{"formula": "2H-MoSe2", "sg": "P63/mmc", "case": "Sn on the Mo site (Sn_Mo)", "xc": "r²SCAN+rVV10", "distance from the Sn atom to its nearest neighbour, Se (charge +1) [Å]": 2.65, "displacement of the Sn atom from the lattice site (charge +1) [Å]": 0.07, "distance from the Sn atom to its nearest neighbour, Se (charge 0) [Å]": 2.64, "displacement of the Sn atom from the lattice site (charge 0) [Å]": 0.06, "distance from the Sn atom to its nearest neighbour, Se (charge -1) [Å]": 2.62, "displacement of the Sn atom from the lattice site (charge -1) [Å]": 0.10}
{"formula": "hydroxylated m-HfO2(-111) (2.3 terminal OH and 2.3 μ-OH per nm²)", "case": "band of the Si-O stretch of O bonded to Hf and Si (mixed with the skeletal bend at Si bonded to three C and O; bend of OH bonded to two Hf; one mode per cell) at the reacting site after the step O-H* + SiMe3Cl → O-SiMe3* + HCl, A_cell = 1.3 nm²", "xc": "r²SCAN+rVV10", "remark": "such values missed their lab check in r2SCAN+rVV10; the product may have lower forms", "harmonic wavenumber [cm-1]": 953, "harmonic wavenumber with D in place of H [cm-1]": 949}
{"formula": "the reaction H2* + Cl* → HCl* + H* on Si-terminated IrSi(011) (axes b < a < c)", "xc": "harmonic transition-state theory on r²SCAN+rVV10//rev-vdW-DF2", "remark": "the same calculation in rev-vdW-DF2 missed its lab check on barriers", "log10 of the forward rate constant in s⁻¹ (200 °C, per site at unit coverages)": 0.5, "log10 of the forward rate constant in s⁻¹ (300 °C, per site at unit coverages)": 2.1, "log10 of the forward rate constant in s⁻¹ (400 °C, per site at unit coverages)": 3.1, "log10 of the backward rate constant in s⁻¹ (300 °C, per site at unit coverages)": 9.9}
{"formula": "the reaction TiF4* + SiCl3* → TiF3* + SiCl3F* on Si-terminated C49-TiSi2(021) (axes a < c < b)", "xc": "harmonic transition-state theory on rev-vdW-DF2", "remark": "this method missed its lab check on barriers; the surface itself rearranges; the saddle is only one stage's, and another may be higher; DFT didn't follow the whole path", "log10 of the backward rate constant in s⁻¹ (300 °C, per site at unit coverages)": 4.4}
{"formula": "amorphous In-Ga-Zn-O (In:Ga:Zn = 1:1:4)", "case": "O atom (bonded to 1 Ga and 2 Zn; 2.88 Å from the defect) at an O vacancy holding two H (charge 0; as two H on metals; the missing O was bonded to 4 Zn; nearest metals Zn at 1.9 Å, Zn at 2.0 Å, Zn at 2.1 Å, Zn at 2.1 Å and Zn at 3.7 Å)", "xc": "HSE06 on r²SCAN geometries", "remark": "such values missed their lab check; a learned potential made the glass; includes a lasting rearrangement of the glass; the sign means little, as η is near 1", "quadrupole coupling C_Q of ¹⁷O [MHz]": -5.08}
{"formula": "Si(001) 2×1 surface, H-terminated away from the reaction site, with one C atom in the nearest top-layer site of the same kind not bonded to the reaction site", "case": "reaction Ge2H6(g) → GeH3* + GeH3* (dissociative adsorption) at the two atoms of one dimer (bare Si and bare Si), lateral cell area of 2.36 nm²", "xc": "transition-state theory on rev-vdW-DF2//r²SCAN+rVV10", "remark": "r2SCAN+rVV10 missed its lab check on barriers; a lower path may exist", "log10 of the rate of crossing the barrier in s⁻¹ (from the gas at 1 Torr, per free site, 400 °C)": 1.6, "log10 of the rate of crossing the barrier in s⁻¹ (from the gas at 1 Torr, per free site, 600 °C)": 1.7, "log10 of the rate of crossing the barrier in s⁻¹ (from the gas at 1 Torr, per free site, 800 °C)": 1.8, "log10 of the rate of crossing the barrier in s⁻¹ (from the gas at 1 Torr, per free site, 1000 °C)": 1.9, "log10 of the rate constant of crossing the barrier in s⁻¹ (from the adsorbed state, 400 °C)": 9.8, "log10 of the rate constant of crossing the barrier in s⁻¹ (from the adsorbed state, 600 °C)": 10.4}
{"formula": "the reaction Mo((CH3)3CN)(N(CH3)2)* → Mo((CH3)3CN)* + N(CH3)2* on Si-terminated hexagonal MoSi2(10-11)", "xc": "harmonic transition-state theory on rev-vdW-DF2", "remark": "this method missed its lab check on barriers; the surface itself rearranges; no saddle, and the path may rise further", "log10 of the forward rate constant in s⁻¹ (200 °C)": 7.0, "log10 of the forward rate constant in s⁻¹ (300 °C)": 8.3, "log10 of the forward rate constant in s⁻¹ (400 °C)": 9.2, "log10 of the backward rate constant in s⁻¹ (300 °C, per site at unit coverages)": 3.7}
{"formula": "methyl-functionalized amorphous SiO2 (model of SiOCH) with 2.8 Si-CH3/nm² and 1.4 OH/nm²", "case": "reaction O-H* + MoCl5 → O-MoCl4* + HCl, slab cell with a surface area of 1.45 nm²", "xc": "r²SCAN+rVV10", "remark": "not checked against measurements; one patch of a glass that a learned potential made; the slab may have a lower form", "reaction energy (from the separated reactants to the adsorbed products) [eV]": -0.62, "reaction energy (from the separated reactants to the separated products) [eV]": -0.33, "desorption energy of the gaseous product [eV]": 0.28}
{"formula": "Si40C44H60 model of a-SiC:H at 42 at% H", "case": "reaction Si-C + NH3 → Si-NH2 + H-C of one molecule with one Si-C bond, one representative site: d(Si–C) = 1.88 Å, attacked Si neighbors 4 C, leaving C neighbors 2 H + 2 Si, ∠Si–C–X = 107°, 108°, 111° from this bond", "xc": "transition-state theory on r²SCAN+rVV10", "remark": "not checked against measurements; the glass is a bond-switching model; no tunnelling or back reaction", "log10 of the prefactor in s⁻¹ (including the zero-point term, 900 °C)": 10.9}
{"formula": "amorphous HfO2 on monolayer MoS2", "case": "interstitial H (charge +1; 5.9 Å into the amorphous HfO2 from the interface; nearest its centre are H at 0.0 Å, O at 1.0 Å and O at 1.9 Å) in a stack", "xc": "PBEsol on HSE06+D3(BJ) geometries", "remark": "atoms' shifts narrowly missed their lab check; one small model of the interface", "initial-state O 1s binding-energy shift caused by the defect (one atom 2.9 Å from the defect's centre) [eV]": 0.13, "initial-state Hf 4f binding-energy shift caused by the defect (one atom 2.9 Å from the defect's centre) [eV]": 0.12, "initial-state Hf 4f binding-energy shift caused by the defect (one atom 3.0 Å from the defect's centre) [eV]": 0.11, "initial-state O 1s binding-energy shift caused by the defect (one atom 3.3 Å from the defect's centre, the lower in value of 2 sorts there) [eV]": 0.11, "initial-state O 1s binding-energy shift caused by the defect (one atom 3.3 Å from the defect's centre, the higher in value of 2 sorts there) [eV]": 0.17, "initial-state Hf 4f binding-energy shift caused by the defect (one atom 3.4 Å from the defect's centre) [eV]": 0.12}
{"formula": "bare amorphous InGaZnO4", "case": "O atom (bonded to Ru, and to In of the surface) of intact adsorbed RuO4, coverage 0.86 per nm²", "xc": "r²SCAN on r²SCAN+rVV10 geometries", "remark": "one small patch, and a learned potential made the glass", "Bader charge of O (ground state) [e]": -0.77}
{"formula": "the reaction O2* → 2 O* on Ru(0001) precovered with 1.3 dmbd per nm²", "case": "1.59 nm² cell, dmbd: 2,3-dimethylbutadiene", "xc": "harmonic transition-state theory on RPBE//rev-vdW-DF2", "remark": "an adsorbed state may be short-lived", "log10 of the forward rate constant in s⁻¹ (200 °C)": 12.9, "log10 of the forward rate constant in s⁻¹ (300 °C)": 12.9, "log10 of the forward rate constant in s⁻¹ (400 °C)": 13.0}